DFT results

[HSE] K2UO4 in I4/mmm, interstitial K: transition level above valence band (+1/0) = 3.45 eV, transition level below conduction band (+1/0) = 0.47 eV
[r2SCAN with HSE06 band edges] orthorhombic Li4CaB10O16(OH)4 in No. 30, hydrogen vacancy, site 4c at 0.32 0.12 0.36 (remark: further charges may be stable): zero phonon line (electron capture at charge 0) = 4.77 eV, relaxation energy (electron capture at charge 0) = 1.41 eV, mean phonon energy (electron capture at charge 0) = 108 meV, lower bound on the Huang Rhys factor (electron capture at charge 0) = 13.1, emission peak if radiative (electron capture at charge 0) = 3.36 eV, emission width at 300 K (electron capture at charge 0) = 0.93 eV
[r2SCAN+rVV10] orthorhombic ScTeI in No. 59: energy above hull = 5 meV/atom, cohesive energy = 4.16 eV/atom, density = 4.93 g/cm³, formation energy with spin-orbit coupling = -1.421 eV/atom
[r²SCAN] rhombohedral CdZr4(PO4)6(10-11) surface in No. 148, terminated by O over O, P, O, O and Zr, from the bulk band edges: electron affinity = 4.34 eV
[HSE] tetragonal TiSn2O4 in No. 135, niobium replacing titanium: transition level above valence band (+1/0) = 1.31 eV, transition level below conduction band (+1/0) = 0.64 eV, transition level above valence band (0/-1) = 1.80 eV, transition level below conduction band (0/-1) = 0.16 eV
[r²SCAN] SnNb2O6 in C2/c, (100) surface, ending in half a plane of Sn over O: outer atoms move out from slab middle (Sn) = -0.47 Å
[r²SCAN] orthorhombic Li3RhH6(001) surface in No. 62, terminated by H over half a layer of Li and 2 H: tensile surface stress averaged over directions = 0.3 N/m
[r2SCAN with HSE06 band edges] Ge5Si11 in Cm, N on Ge's site, site 2a at 0.53 0 0.61: unpaired electrons (charge +1) = 0.00, unpaired electrons (charge 0) = 1, unpaired electrons (charge -1) = 0.00
[r2SCAN with HSE06 band edges] In2SnO5 in Cmcm, O vacancy, site 8f at 0 0.05 0.12, in the growth that favours it most: formation energy with Fermi level at valence band top (charge +2) = -3.65 eV
[r²SCAN] tetragonal BaLa2In2O7(001) surface in No. 136, terminated by O over 2 In, from the bulk band edges: electron affinity = 1.99 eV
[r2SCAN with HSE06 band edges] monoclinic Bi2O2(SO4) in No. 15, tin replacing bismuth: emission width at 300 K (electron capture at charge 0) = 0.69 eV
[r2SCAN with HSE06 band edges] α-Al2O3 in No. 167, arsenic replacing aluminum, in the growth that favours it most: formation energy with Fermi level in mid gap = 3.07 eV
[r2SCAN+rVV10] orthorhombic C6H12Cl2GeSe2(010) surface in No. 36, terminated by H over GeCSe2: tensile surface stress averaged over directions = 0.0 N/m
[r²SCAN] trigonal ScMgAu2Zn2(10-10) surface in No. 164, terminated by ScMg over AuZn: work function = 3.32 eV
[r2SCAN+rVV10] NbWTe4 in Cm: nearest neighbours (W–Te) = 2.72 Å, nearest neighbours (Nb–Te) = 2.75 Å
[r2SCAN with HSE06 band edges] rhombohedral Ba2SrTeO6 in No. 148, lithium replacing strontium: emission width at 300 K (electron capture at charge 0) = 0.72 eV
[r²SCAN] orthorhombic Ca2PdAuAl4(100) surface in No. 38, terminated by half a layer of CaAu over Al: tensile surface stress averaged over directions = 1.2 N/m
[HSE] monoclinic Cs2RbFe(CN)6(010) surface in No. 14, terminated by N (out of CN2) over CN (out of CN2), C, Cs, N, C, RbFe, C, N, Cs, C, CN2, CN2 and C, from the bulk band edges: electron affinity = 4.74 eV
[HSE] GeAs2O4 in P21/c, Er on Ge's site (remark: 4f levels left out): transition level above valence band (+1/0) = 2.30 eV, transition level below conduction band (+1/0) = 1.68 eV, transition level above valence band (0/-1) = 2.42 eV, transition level below conduction band (0/-1) = 1.56 eV
[r²SCAN] Nb3Sn0.5Rh0.5 in No. 223, random mixed crystal: mixing energy = 17.7 meV/atom, interaction parameter = 0.282 eV per shared site, net spin moment = 0.00 μB/atom, density = 9.07 g/cm³, volume above Vegard's law = -0.1 %
[r2SCAN+rVV10 with HSE06 band edges] trigonal BiI3 in No. 162, chromium replacing bismuth, in equilibrium with the phases into which the crystal would decompose: formation energy with Fermi level at valence band top (charge +2) = 0.32 eV, formation energy with Fermi level at valence band top (charge +1) = 0.32 eV, formation energy with Fermi level at valence band top (charge 0) = 0.27 eV, formation energy with Fermi level at valence band top (charge -1) = 2.21 eV
[HSE] triclinic CuSeO4·5H2O(011) surface in No. 2, terminated by O (out of OH2) over 2 H (out of OH2) and H, from the bulk band edges: ionization energy = 8.25 eV
[r2SCAN with HSE06 band edges] Na2LuMoO4(PO4) in Ibca, Zr on Lu's site, in the growth that favours it most (remark: further charges may be stable): formation energy with Fermi level at valence band top (charge +1) = -3.56 eV, formation energy with Fermi level at valence band top (charge 0) = 0.28 eV
[r²SCAN] tetragonal WGe2 in No. 139, isolated Sb solute atom (remark: it replaces Ge; with a chemical potential of 0.0 eV for the replaced atom): heat of solution from its element = 1.23 eV